Simulation summary

* Cu6OF11 (No. 1): r2SCAN Vzz(O) -16.6 ×10²¹ V/m², asymmetry parameter of the electric field gradient at O 0.68, O quadrupolar coupling magnitude 10.3 MHz, highest nuclear quadrupole resonance frequency of oxygen 2.86 MHz
* ScCoSn (No. 62): r2SCAN Vzz(Sc) -2.12 ×10²¹ V/m², asymmetry parameter of the electric field gradient at Sc 0.49, Sc quadrupolar coupling magnitude 11.3 MHz, highest nuclear quadrupole resonance frequency of scandium 2.35 MHz, Vzz(Co) -4.87 ×10²¹ V/m², asymmetry parameter of the electric field gradient at Co 0.60
* Ti6Au2ON (No. 225): r2SCAN Vzz(N) 0.00 ×10²¹ V/m²
* Zr3PdPt2In2Al (No. 38): r2SCAN Vzz(Pd) 6.76 ×10²¹ V/m², asymmetry parameter of the electric field gradient at Pd 0.16, Pd quadrupolar coupling magnitude 108 MHz, highest nuclear quadrupole resonance frequency of palladium 32.2 MHz, Vzz(In) 5.20 ×10²¹ V/m², asymmetry parameter of the electric field gradient at In 0.99
* Y2BiGaS6 (No. 11): r2SCAN+rVV10 Vzz(Bi) -16.8 ×10²¹ V/m², asymmetry parameter of the electric field gradient at Bi 0.97, Bi quadrupolar coupling magnitude 172 MHz, highest nuclear quadrupole resonance frequency of bismuth 26.3 MHz, Vzz(Ga) 3.89 ×10²¹ V/m², asymmetry parameter of the electric field gradient at Ga 0.77
* Ba2SrCu2HgO6 (No. 123): r2SCAN+U Vzz(Ba) 5.68 ×10²¹ V/m², asymmetry parameter of the electric field gradient at Ba 0.00, Ba quadrupolar coupling magnitude 32.4 MHz, highest nuclear quadrupole resonance frequency of barium 16.2 MHz, Vzz(Sr) -6.25 ×10²¹ V/m², asymmetry parameter of the electric field gradient at Sr 0.00
* NaCdScF6 (No. 102): r2SCAN Vzz(Na) 0.57 ×10²¹ V/m², asymmetry parameter of the electric field gradient at Na 0.87, Na quadrupolar coupling magnitude 1.44 MHz, highest nuclear quadrupole resonance frequency of sodium 0.804 MHz, Vzz(Cd) 4.52 ×10²¹ V/m², asymmetry parameter of the electric field gradient at Cd 0.07
* NiI2F2 (No. 65): r2SCAN+U+rVV10 Vzz(Ni) -11.7 ×10²¹ V/m², asymmetry parameter of the electric field gradient at Ni 0.01, Ni quadrupolar coupling magnitude 45.9 MHz, highest nuclear quadrupole resonance frequency of nickel 22.9 MHz, Vzz(I) 69.9 ×10²¹ V/m², asymmetry parameter of the electric field gradient at I 0.07
* Cu2NiCr3Se8 (No. 166): r2SCAN Vzz(Cu) 0.64 ×10²¹ V/m², asymmetry parameter of the electric field gradient at Cu 0.00, Cu quadrupolar coupling magnitude 3.42 MHz, highest nuclear quadrupole resonance frequency of copper 1.71 MHz, Vzz(Ni) -1.16 ×10²¹ V/m², asymmetry parameter of the electric field gradient at Ni 0.00
* Sr3CoRu2O9 (No. 164): r2SCAN+U Vzz(Co) 9.55 ×10²¹ V/m², asymmetry parameter of the electric field gradient at Co 0.05, Co quadrupolar coupling magnitude 97.0 MHz, highest nuclear quadrupole resonance frequency of cobalt 20.8 MHz, Vzz(Ru) -0.79 ×10²¹ V/m², asymmetry parameter of the electric field gradient at Ru 0.17
* CsYSn2Cl8 (No. 2): r2SCAN+rVV10 Vzz(Sn) -16.9 ×10²¹ V/m², asymmetry parameter of the electric field gradient at Sn 0.30
* Cu13Ge2 (No. 2): r2SCAN Vzz(Ge) 3.94 ×10²¹ V/m², asymmetry parameter of the electric field gradient at Ge 0.48, Ge quadrupolar coupling magnitude 18.7 MHz, highest nuclear quadrupole resonance frequency of germanium 3.05 MHz